Computed values

Compound; Space group; Method; Remark; Result; experiment
MgV3N4; R-3m; r2SCAN; -; "maximum magnetic moment on an individual atom 1.11 μ_B; μ_0M_s 0.17 T; absolute spin polarisation at the Fermi level 23 %"; -
rhombohedral Tl2NiPtO6 (thallium nickel platinum oxide); R3; r2SCAN+U; -; "maximum magnetic moment on an individual atom 1.68 μ_B; μ_0M_s 0.00 T; energy advantage of parallel spin alignment over the best alternative arrangement -6 meV per magnetic atom"; -
Ta5NiH4; P-4m2; r2SCAN; the magnetic order is undecided; "maximum magnetic moment on an individual atom 0.29 μ_B; μ_0M_s 0.07 T; absolute spin polarisation at the Fermi level 37 %; energy advantage of parallel spin alignment over the best alternative arrangement 2 meV per magnetic atom"; -
cubic BaFe4Sb12 (barium iron antimonide); Im-3; r2SCAN; -; "maximum magnetic moment on an individual atom 1.48 μ_B; μ_0M_s 0.00 T; absolute spin polarisation at the Fermi level 0.0 %; energy advantage of parallel spin alignment over the best alternative arrangement -44 meV per magnetic atom"; -
B2 CuZr; -; r2SCAN; -; "maximum magnetic moment on an individual atom 0.41 μ_B; μ_0M_s 0.26 T; absolute spin polarisation at the Fermi level 3 %"; -
hexagonal LuMn3B2 (lutetium manganese boride); P6/mmm; r2SCAN; -; "maximum magnetic moment on an individual atom 2.29 μ_B; μ_0M_s 1.08 T; absolute spin polarisation at the Fermi level 37 %; energy advantage of parallel spin alignment over the best alternative arrangement 47 meV per magnetic atom"; -
cubic intermetallic NbRhZn2; Fm-3m; r2SCAN; the magnetic order is undecided; "maximum magnetic moment on an individual atom 0.14 μ_B; μ_0M_s 0.04 T; absolute spin polarisation at the Fermi level 85 %; energy advantage of parallel spin alignment over the best alternative arrangement 0.8 meV per magnetic atom"; -
orthorhombic ThMoB4 (thorium molybdenum boride); Cmmm; r2SCAN; the magnetic order is undecided; "maximum magnetic moment on an individual atom 0.21 μ_B; μ_0M_s 0.06 T; absolute spin polarisation at the Fermi level 16 %; energy advantage of parallel spin alignment over the best alternative arrangement 0.0 meV per magnetic atom"; -
3R-TaSe2; R3m; r2SCAN+rVV10; the magnetic order is undecided; "maximum magnetic moment on an individual atom 0.40 μ_B; absolute spin polarisation at the Fermi level 40 %"; -
ScFe4Be8; I4/mmm; PBE; -; "maximum magnetic moment on an individual atom 0.91 μ_B; μ_0M_s 0.26 T; absolute spin polarisation at the Fermi level 17 %; energy advantage of parallel spin alignment over the best alternative arrangement 5 meV per magnetic atom"; -
epsilon-Fe3C; -; r2SCAN; -; "maximum magnetic moment on an individual atom 2.31 μ_B; μ_0M_s 2.00 T; absolute spin polarisation at the Fermi level 45 %; energy advantage of parallel spin alignment over the best alternative arrangement 27 meV per magnetic atom"; Fe3C (Pnma): saturation magnetisation 1.5 T
cubic Sc3Sb (scandium antimonide); Pm-3m; PBEsol; -; "maximum magnetic moment on an individual atom 0.40 μ_B; μ_0M_s 0.22 T; absolute spin polarisation at the Fermi level 3 %; energy advantage of parallel spin alignment over the best alternative arrangement 11 meV per magnetic atom"; -
tetragonal YOsH6 (yttrium osmium hydride); I-4m2; r2SCAN; the magnetic order is undecided; "maximum magnetic moment on an individual atom 0.36 μ_B; μ_0M_s 0.14 T; absolute spin polarisation at the Fermi level 100 %; energy advantage of parallel spin alignment over the best alternative arrangement 2 meV per magnetic atom"; -
Heusler AlMnRh2; -; r2SCAN; -; "maximum magnetic moment on an individual atom 3.88 μ_B; μ_0M_s 0.00 T; absolute spin polarisation at the Fermi level 0.0 %; energy advantage of parallel spin alignment over the best alternative arrangement -20 meV per magnetic atom"; -
Ta6AuIn; Pm-3; r2SCAN; the magnetic order is undecided; "maximum magnetic moment on an individual atom 0.13 μ_B; μ_0M_s 0.12 T; absolute spin polarisation at the Fermi level 6 %; energy advantage of parallel spin alignment over the best alternative arrangement 2 meV per magnetic atom"; -
orthorhombic Cs2NiSb2 (cesium nickel antimonide); Cmmm; r2SCAN+rVV10; the magnetic order is undecided; "maximum magnetic moment on an individual atom 0.46 μ_B; μ_0M_s 0.00 T; absolute spin polarisation at the Fermi level 0.0 %; energy advantage of parallel spin alignment over the best alternative arrangement -3 meV per magnetic atom"; -
orthorhombic Gd3B2N3; Cmmm; r2SCAN; the magnetic order is undecided; "maximum magnetic moment on an individual atom 6.91 μ_B; μ_0M_s 0.00 T; absolute spin polarisation at the Fermi level 0.0 %; energy advantage of parallel spin alignment over the best alternative arrangement -5 meV per magnetic atom"; -
triclinic Sr2BiCoO6 (strontium bismuth cobalt oxide); P-1; r2SCAN+U; -; "maximum magnetic moment on an individual atom 2.93 μ_B; μ_0M_s 0.00 T; energy advantage of parallel spin alignment over the best alternative arrangement -71 meV per magnetic atom"; -
cubic K3ReH6 (potassium rhenium hydride); Fm-3m; r2SCAN; -; "maximum magnetic moment on an individual atom 0.68 μ_B; μ_0M_s 0.00 T; energy advantage of parallel spin alignment over the best alternative arrangement -135 meV per magnetic atom"; -
orthorhombic SnGd2O2Br4; Imm2; r2SCAN+rVV10; -; "maximum magnetic moment on an individual atom 6.84 μ_B; μ_0M_s 0.00 T; energy advantage of parallel spin alignment over the best alternative arrangement -4.7 meV per magnetic atom"; -
cubic FeVSb; -; r2SCAN; -; "maximum magnetic moment on an individual atom 1.84 μ_B; μ_0M_s 0.00 T; absolute spin polarisation at the Fermi level 97 %"; -
triclinic HfTeI; P-1; r2SCAN+rVV10; -; "maximum magnetic moment on an individual atom 0.25 μ_B; μ_0M_s 0.00 T; absolute spin polarisation at the Fermi level 0.0 %; energy advantage of parallel spin alignment over the best alternative arrangement -17.7 meV per magnetic atom"; -
VFeGe; F-43m; r2SCAN; -; "maximum magnetic moment on an individual atom 2.08 μ_B; μ_0M_s 0.24 T; absolute spin polarisation at the Fermi level 51 %"; -
tetragonal Li3NiF4 (lithium nickel fluoride); I4/mmm; r2SCAN+U; -; "maximum magnetic moment on an individual atom 0.95 μ_B; μ_0M_s 0.00 T; energy advantage of parallel spin alignment over the best alternative arrangement -21 meV per magnetic atom"; -
CaCu5-type Fe5Th; -; r2SCAN; -; "maximum magnetic moment on an individual atom 2.69 μ_B; μ_0M_s 1.47 T; absolute spin polarisation at the Fermi level 59 %; energy advantage of parallel spin alignment over the best alternative arrangement 132 meV per magnetic atom"; -
orthorhombic IrF4 (iridium fluoride); Fdd2; optB86b-vdW; -; "maximum magnetic moment on an individual atom 0.44 μ_B; μ_0M_s 0.18 T; absolute spin polarisation at the Fermi level 100 %; energy advantage of parallel spin alignment over the best alternative arrangement 17 meV per magnetic atom"; -
monoclinic Ba2Ca2As (barium calcium arsenide); C2/m; r2SCAN; -; "maximum magnetic moment on an individual atom 0.14 μ_B; μ_0M_s 0.05 T; absolute spin polarisation at the Fermi level 6 %"; -
monoclinic Li2FeInO4 (lithium iron indium oxide); Pm; r2SCAN; -; "maximum magnetic moment on an individual atom 3.65 μ_B; μ_0M_s 0.00 T; energy advantage of parallel spin alignment over the best alternative arrangement -168 meV per magnetic atom"; -
orthorhombic Os2NaO5Cl2; Amm2; r2SCAN; -; "maximum magnetic moment on an individual atom 0.47 μ_B; μ_0M_s 0.00 T; absolute spin polarisation at the Fermi level 0.0 %; energy advantage of parallel spin alignment over the best alternative arrangement -7.8 meV per magnetic atom"; -
orthorhombic Na2NiF4 (sodium nickel fluoride); Pbam; r2SCAN+U; the magnetic order is undecided; "maximum magnetic moment on an individual atom 1.74 μ_B; μ_0M_s 0.00 T; energy advantage of parallel spin alignment over the best alternative arrangement -0.2 meV per magnetic atom"; -
tetragonal Mn2KSbSe; I4mm; r2SCAN+rVV10; -; "maximum magnetic moment on an individual atom 4.05 μ_B; μ_0M_s 0.00 T; energy advantage of parallel spin alignment over the best alternative arrangement -390 meV per magnetic atom"; -
trigonal CaY5As4 (calcium yttrium arsenide); P-3m1; r2SCAN; -; "maximum magnetic moment on an individual atom 0.09 μ_B; μ_0M_s 0.00 T; absolute spin polarisation at the Fermi level 0.0 %"; -